rev-vdW-DF2 run on COH/Cu(111) finished: minimum adsorbate–surface C–Cu distance = 1.91 Å, length of the C–O bond in the adsorbed state = 1.33 Å, length of the O–H bond in the adsorbed state = 0.98 Å